Task: estimate the PBEsol+SOC result for a Zr substitutional on La (site 1 of 2) in NbTaLa2O8 (P2, No. 3) (1-in-4 replacement).
Answer: total magnetic moment per cell 0.980 μB, largest atomic spin magnetic moment 0.618 μB and maximum on-site orbital magnetic moment (absolute value) 0.006 μB

Q: What does DFT-r2SCAN give for a neutral vacant Cs site (9-fold site) in Sr2Cs2AsSb (P4mm, No. 99) (simulation box of 24 atoms)?
A: The total magnetic moment per cell is 0.927 μB and the largest atomic spin magnetic moment is 0.092 μB.

Q: What does DFT (LDA) give for N substituting for O in KAlC2O6 (R-3) (16.7% N)?
A: The total magnetic moment per cell is 1 μB and the largest atomic spin magnetic moment is 0.866 μB.

Task: estimate the WC result for an Ir substitutional on Co (next to 8 Co) in GaCo3 (Fm-3m, No. 225) (1-in-24 replacement) (remark: doubtful).
Answer: total magnetic moment per cell 32.04 μB

Q: What does DFT (LDA) give for a neutral vacant As site (next to 3 Al and 1 In) in AlInAsSb (R3m, No. 160) (simulation box of 32 atoms) (remark: doubtful)?
A: The total magnetic moment per cell is 0.000 μB and the largest atomic spin magnetic moment is 0.000 μB.

Task: estimate the DFT-PBEsol result for a Sb substitutional on Se in a sheet of ordered GaSe0.5S0.5 (1-in-8 replacement).
Answer: total magnetic moment per cell 1 μB and largest atomic spin magnetic moment 0.184 μB

Task: estimate the DFT-r2SCAN result for a N substitutional on O (4-fold site) in NbHf2ScO8 (C2, No. 5) (1-in-16 replacement).
Answer: total magnetic moment per cell 1 μB and largest atomic spin magnetic moment 0.541 μB

Task: estimate the DD-RSH-CAM result for Cu substituting for Zn (site 3 of 6) in ZnSe (Cm) (1 in 18) (remark: doubtful).
Answer: total magnetic moment per cell 0.000 μB and largest atomic spin magnetic moment 0.000 μB

Q: What does DFT-r2SCAN give for a C substitutional on O in gamma-nickel(II) orthosilicate (with 12.5% carbon)?
A: The total magnetic moment per cell is 6 μB and the largest atomic spin magnetic moment is 1.687 μB.

Task: estimate the HLE16 result for P substituting for O (5-fold site) in orthorhombic CaTiO3 (Pnma) (1 in 24).
Answer: total magnetic moment per cell 0.999 μB and largest atomic spin magnetic moment 0.437 μB

Task: estimate the WC result for a Sn substitutional on Se in Ag3NO3Se (R3c, No. 161) (1-in-4 replacement).
Answer: total magnetic moment per cell 1.907 μB and largest atomic spin magnetic moment 0.222 μB

Q: What does DFT-HSE06 give for Ag substituting for Cd in CdZn2Se3 (I-4m2) (1 in 5) (remark: doubtful)?
A: The total magnetic moment per cell is 0.500 μB and the largest atomic spin magnetic moment is 0.071 μB.

Q: What does mBJ give for a Ge substitutional on N in cesium nitrite (CsNO2) (P3121, No. 152) (with 16.7% germanium)?
A: The total magnetic moment per cell is 1 μB and the largest atomic spin magnetic moment is 0.282 μB.

Task: estimate the AM05 result for a Fe substitutional on Ni in cubic rubidium nickel fluoride (Pm-3m, No. 221) (1-in-6 replacement) (remark: doubtful: the moment doesn't fit the electron count, so bands are partly filled on this k-mesh).
Answer: total magnetic moment per cell 2.377 μB and largest atomic spin magnetic moment 3.630 μB

Task: estimate the DFT-PBEsol result for a neutral vacant Cd site (site 1 of 2) in Zn4Cd2SeTe5 (P3m1, No. 156) (simulation box of 36 atoms) (remark: doubtful: the moment doesn't fit the electron count, so bands are partly filled on this k-mesh).
Answer: total magnetic moment per cell 0.576 μB and largest atomic spin magnetic moment 0.066 μB

Task: estimate the r²SCAN+D3(BJ)-ATM result for a neutral vacant H site in Rb3PoH (R-3m, No. 166) (simulation box of 35 atoms).
Answer: total magnetic moment per cell 1 μB and largest atomic spin magnetic moment 0.021 μB

Task: estimate the DFT-PBEsol result for a neutral vacant Zn site (site 3 of 5) in Zn5MgS2Se4 (Cm, No. 8) (simulation box of 24 atoms) (remark: doubtful: the moment doesn't fit the electron count, so bands are partly filled on this k-mesh).
Answer: total magnetic moment per cell 0.567 μB and largest atomic spin magnetic moment 0.109 μB

Task: estimate the r²SCAN+rVV10 result for Fe substituting for Te (site 5 of 5) in In7Te10 (R32) (1 in 20).
Answer: total magnetic moment per cell 2 μB and largest atomic spin magnetic moment 3.048 μB

Q: What does DFT-PBEsol give for C substituting for O (site 4 of 5) in monoclinic InVO4 (C2/m) (1 in 16)?
A: The total magnetic moment per cell is 2 μB.

Task: estimate the DFT-PBEsol result for Sb substituting for S (site 2 of 2) in Sn2S3Se (C2) (1 in 18).
Answer: total magnetic moment per cell 1 μB and largest atomic spin magnetic moment 0.280 μB

Q: What does r²SCAN+D3(BJ) give for In7VSe8 (Pm, No. 6) (intermediate pair configuration)?
A: The total magnetic moment per cell is 4 μB, the largest atomic spin magnetic moment is 2.026 μB and the binding energy E_b of the defect pair (negative for attraction) is 0.069 eV.

Q: What does DFT-r2SCAN give for a neutral In vacancy (site 1 of 2) in ScInGaN3 (C2) (36-atom cell)?
A: The total magnetic moment per cell is 2.936 μB and the largest atomic spin magnetic moment is 0.422 μB.

Q: What does TASK give for a N substitutional on O (site 5 of 5) in lutetium pyrosilicate (Lu2Si2O7) (P21/m, No. 11) (1-in-28 replacement)?
A: The total magnetic moment per cell is 1 μB and the largest atomic spin magnetic moment is 0.604 μB.

Task: estimate the r²SCAN+rVV10 result for As substituting for O (site 1 of 4) in CuZnP2O7 (C2) (1 in 28).
Answer: total magnetic moment per cell 3 μB and largest atomic spin magnetic moment 0.732 μB